Formula; Symmetry; Functional; Remark; Result
intermetallic CaAuAl6; P4/mmm, tetragonal; vdW-DF-cx; -; density of states N(E) averaged over approximately E_F ± 0.2 eV 0.184 states/eV per atom
barium calcium oxide (Ba3CaO4); Cmmm, orthorhombic; PET-MAD-S 1.6 (machine-learned potential); -; average volume per atom 19.4 Å³ per atom
intermetallic Nb6Mn4AgPd; I4/mmm, tetragonal; WC; doubtful: it includes the strain energy of another functional's geometry; E_mix (ref. Nb3Mn2Pd and Nb3Mn2Ag, both P4/mmm) 3.602 meV atom⁻¹
intermetallic Mg4CuZn; I422, tetragonal; TM; -; density of states N(E) averaged over approximately E_F ± 0.4 eV 0.351 states/eV per atom